wurtzite AlN, Cr at the Al position, charge 0, spin 3/2, about Cs symmetry, nucleus: Al with 4 N at 1.85 to 1.90 Å, 3.15 Å from the atom with the most spin, mean of 2 alike | PBEsol on HSE06 geometries | ²⁷Al quadrupolar coupling constant: 1.90 MHz | net unpaired spin inside the atomic Voronoi polyhedron: 0.020 electrons